With PBEsol ΔSCF on r²SCAN+rVV10 geometries, we obtain for a C atom (bonded to 3 H and O; one of 4 alike) of intact adsorbed Ti(OMe)4 on amorphous SiO$_2$ with 4.1 OH groups/nm² (coverage 0.69 per nm²) (remark: not checked against measurements; one small patch, and a learned potential made the glass; the surface is metastable, as it has a lower form) a core-level C 1s binding-energy shift (relative to C bonded to 3 H and O in gaseous Ti(OMe)4) of 0.11 eV.
Calculations on a C atom (bonded to H and 2 C, and to Ru of the surface; one of 2 alike) of intact adsorbed (benzene)(1,3-cyclohexadiene)ruthenium on clean RuAl(110) (coverage 1.00 per nm²) with r²SCAN ΔSCF on r²SCAN+rVV10 geometries (remark: not checked against measurements; partly dissociated, with a bond stretched by over 18%; at best metastable, as a reacted form is lower) yield a core-level C 1s binding-energy shift (relative to C bonded to H, 2 C and Ru in gaseous Ru(C6H6)(chd), 1.41, 1.42 and 2.24 Å from its heavy neighbours, after adding the adsorbate-free surface's work function) of -1.33 eV, an initial-state part of the C 1s shift (relative to C bonded to H, 2 C and Ru in gaseous Ru(C6H6)(chd), 1.41, 1.42 and 2.24 Å from its heavy neighbours, after adding the adsorbate-free surface's work function) of 0.96 eV and a final-state (screening) part of the C 1s shift (relative to C bonded to H, 2 C and Ru in gaseous Ru(C6H6)(chd), 1.41, 1.42 and 2.24 Å from its heavy neighbours, after adding the adsorbate-free surface's work function) of -2.29 eV.
Calculations on a C atom (in CO; bonded to O, and to 3 Ir of the surface) of reacted Mo(CO)6 (split into C5MoO5 (on Ir and O) and CO (on Ir)) on (2×2) phase of fcc-site O on Ir(111) at 1/4 ML coverage (coverage 0.98 per nm²) with r²SCAN ΔSCF on r²SCAN+rVV10 geometries (remark: not checked against measurements; other products may be lower) yield a chemical shift ΔE$_b$ of the C 1s photoelectron line after adding the work function of the surface without adsorbates, taking C attached to O and Mo in gas-phase Mo hexacarbonyl as zero of -2.20 eV, an initial-state part of the C 1s shift (relative to C bonded to O and Mo in gaseous hexacarbonylmolybdenum, after adding the adsorbate-free surface's work function) of 0.60 eV and a final-state (screening) part of the C 1s shift (relative to C bonded to O and Mo in gaseous hexacarbonylmolybdenum, after adding the adsorbate-free surface's work function) of -2.80 eV.
With r²SCAN ΔSCF on r²SCAN+rVV10 geometries, we obtain for a C atom (bonded to 3 H and Ga; C-Ga 1.97 Å) of intact adsorbed GaMe3 on monoclinic HfO$_2$($\bar{1}$11) hydroxylated to 2.3 bridged and 2.3 terminal OH groups/nm² (coverage 0.76 per nm²) (remark: not checked against measurements) a C 1s XPS chemical shift vs. gas-phase Ga(CH3)3 (C bonded to 3 H and Ga) of -1.25 eV, an initial-state part of the C 1s shift (relative to C bonded to 3 H and Ga in gaseous GaMe3) of -0.37 eV and a final-state (screening) part of the C 1s shift (relative to C bonded to 3 H and Ga in gaseous GaMe3) of -0.88 eV.